[Meep, on r2SCAN+rVV10] rhombohedral Sc₃SbTe₂ (R-3m, No. 166): wire-grid polarizer extinction ratio at 193 nm = 22.6 dB, TM transmittance of the wire-grid polarizer at 193 nm = 29 %
[Meep, on r2SCAN] tetragonal SnP: wire-grid polarizer extinction ratio at 193 nm = 14.4 dB, TM transmittance of the wire-grid polarizer at 193 nm = 31 %
[an index that was given by hand] tetragonal Ga₂Co₅Mn (P4/mmm, No. 123), gap: HSE06, wavelength: 193, period: 100, width: 30, height: 150 (remark: with an index that was given by hand): wire-grid polarizer extinction ratio at 193 nm = 18.6 dB, TM transmittance of the wire-grid polarizer at 193 nm = 28 %, n_film(193 nm) = 1.52, thin-film extinction coefficient (k) at λ = 193 nm = 1.95
[Meep, on r2SCAN] orthorhombic NiSrGe₂ (Cmcm, No. 63): wire-grid polarizer extinction ratio at 193 nm = 17.6 dB, TM transmittance of the wire-grid polarizer at 193 nm = 28 %